{"formula": "otherwise unpassivated Si(001)-2×1 surface", "case": "band of the Si-Si stretch of SiH2 bonded to two Si (mixed with the motion of the slab's own bonds; the higher in wavenumber of 2 such; one mode per cell) at the reacting site before the step SiH2* → Si* + H2(g) (bridging the two atoms of one dimer (Si and Si)), A_cell = 2.4 nm²", "xc": "r2SCAN+rVV10", "band position (harmonic approximation) [cm⁻¹]": 516, "ω_harm (D in place of H) [cm⁻¹]": 505}
{"formula": "a-SiO₂ terminated by OH at an areal density of 4.1 nm⁻²", "case": "band of the bend of CH bonded to two C and Hf (the 4th highest in wavenumber of 5 such; 2 modes per cell) at the reacting site before the step O-H* + O-Hf(C5H5)(NMe2)2* → (O)2Hf(C5H5)(NMe2)* + HNMe2 (earlier: HfCp(NMe2)3 binds at O-H and loses NMe2 as HNMe2), A_cell = 1.5 nm²", "xc": "rev-vdW-DF2", "remark": "such values missed their lab check in r2SCAN+rVV10; one small patch, and a learned potential made the glass", "intensity-weighted average harmonic wavenumber [cm⁻¹]": 889}
{"formula": "β-Si3N4(0001) with 6.0 NH2 and 6.0 NH per nm²", "case": "band of the bend of NH bonded to two Si (the higher in wavenumber of 2 such; 2 modes per cell) at the reacting site before the step N-H* + MoCl5 → N-MoCl4* + HCl, 1.5 nm² cell", "xc": "r2SCAN+rVV10", "remark": "such values missed their lab check in r2SCAN+rVV10", "intensity-weighted average harmonic wavenumber [cm⁻¹]": 1216, "ω_harm (D in place of H) [cm⁻¹]": 1031}